| Compound | Space group | Case | Method | Result |
|---|---|---|---|---|
| Sc2Ir | Fd-3m | Ru substituting for Ir, 1 in 8 | r2SCAN | lattice parameter along the a axis 12.27 Å; avg. dopant–NN distance (12 neighbors) 2.939 Å; lattice volume change on a per-atom basis -0.143 % |
| Ir-Rh compound IrRh$_3$ | No. 47 | - | r2SCAN | lattice parameter along the a axis 2.693 Å; b lattice parameter 3.812 Å; c-axis length 5.388 Å |
| cesium gallium fluoride (Cs$_3$GaF$_6$) | No. 148 | S$_\text{F}$ defect, substitution level 1/24 | HSE06 | lattice parameter along the a axis 7.063 Å; c-axis length 16.24 Å; mean separation between the doped site and its nearest neighbour (NN) 2.412 Å; lattice volume change on a per-atom basis 4.395 % |
| Ba2SeTe | Pmmn | - | r2SCAN | lattice parameter along the a axis 4.826 Å; b lattice parameter 6.880 Å; c-axis length 9.711 Å; volumetric mass density 4.956 g/cm³; nearest-neighbor distance averaged over all atoms 3.358 Å; average bond length from Se to its 6 closest atoms 3.371 Å |
| Sc-Ti-Ni compound ScTiNi | No. 62 | Zr$_\text{Sc}$ defect, substitution level 1/8 | r2SCAN | lattice parameter along the a axis 6.275 Å; b lattice parameter 4.330 Å; c-axis length 7.390 Å; mean separation between the doped site and its nearest neighbour (NN) 2.527 Å; lattice volume change on a per-atom basis 0.040 % |
| Ru-Co compound Ru$_5$Co$_7$ | No. 156 | Ni$_\text{Ru}$ defect (site 4 of 5), Ni doping level: 6.67% | PBEsol | lattice parameter along the a axis 2.587 Å; c-axis length 24.15 Å; avg. dopant–NN distance (12 neighbors) 2.568 Å; lattice volume change on a per-atom basis -0.853 % |
| scandium silver gallium sulfide (ScAg$_2$GaS$_4$) | No. 82 | Zn$_\text{Ga}$ defect, substitution level 1/5 | r2SCAN | lattice parameter along the a axis 5.744 Å; c-axis length 11.07 Å; avg. dopant–NN distance (4 neighbors) 2.327 Å; lattice volume change on a per-atom basis -0.089 % |
| Pt-In compound PtIn$_4$ | No. 125 | - | PBEsol | lattice parameter along the a axis 6.323 Å; c-axis length 5.797 Å; volumetric mass density 9.375 g/cm³; nearest-neighbor distance averaged over all atoms 2.773 Å; shortest nearest-neighbor distance 2.773 Å |